| Formula | Case | Method | Remark | Result |
|---|---|---|---|---|
| CF$_{3}$C(O)CCOH(ads) → CF$_{3}$C(O)CCO(ads) + H(ads) on the Ir(211) surface | - | RPBE//rev-vdW-DF2 | - | intrinsic activation energy of the surface step, from the adsorbed reactant 0.64 eV; saddle-point energy with respect to the gaseous reactant -2.04 eV |
| CH$_{3}$N(ads) → CH$_{3}$(ads) + N(ads) on the Ru(0001) surface | - | r2SCAN+rVV10//rev-vdW-DF2 | the same calculation in rev-vdW-DF2 missed its lab check | intrinsic activation energy of the surface step, from the adsorbed reactant 1.50 eV |
| reaction Mo(CH2CHCH2)Cp(CO)2* → Mo(CH2CHCH)Cp(CO)2* + H* on Mo(110) precovered with 1.7 CH2CHCH2 per nm² | 1.75 nm² surface supercell | rev-vdW-DF2 | this method missed its lab check on clean surfaces' barriers; an adsorbed state may be short-lived | intrinsic activation energy of the surface step, from the adsorbed reactant 0.46 eV |
| reaction Ni(dmap)* → Ni(CH3N(CH3)CH2C(CH3)O)* + H* on Al/Ni-terminated NiAl(110) | dmap: 1-dimethylamino-2-propoxide | optB88-vdW//rev-vdW-DF2 | the same calculation in rev-vdW-DF2 missed its lab check; the barrier may be too low, as DFT didn't follow the whole path | intrinsic activation energy of the surface step, from the adsorbed reactant 1.15 eV |
| CCHCHCHCCH$_{2}$CH$_{2}$CO(ads) → CCHCHCHCCHCH$_{2}$CO(ads) + H(ads) on the Rh(211) surface | - | RPBE//rev-vdW-DF2 | - | intrinsic activation energy of the surface step, from the adsorbed reactant 0.88 eV |
| reaction AlH(N(CH3)2)2* → AlH(N(CH3)2)* + N(CH3)2* on Al-terminated RuAl(100) | - | rev-vdW-DF2 | this method missed its lab check | intrinsic activation energy of the surface step, from the adsorbed reactant 1.32 eV; saddle-point energy with respect to the gaseous reactant -2.00 eV |
| the reaction AlHF2* → AlF2* + H* on Al/Rh-terminated RhAl(110) | - | optB88-vdW//rev-vdW-DF2 | the same calculation in rev-vdW-DF2 missed its lab check | intrinsic activation energy of the surface step, from the adsorbed reactant 0.04 eV; saddle-point energy with respect to the gaseous reactant -2.52 eV |
| the reaction PO* → O* + P* on Si-terminated C54-TiSi2(111) | - | optB88-vdW//rev-vdW-DF2 | the same calculation in rev-vdW-DF2 missed its lab check | intrinsic activation energy of the surface step, from the adsorbed reactant 0.17 eV |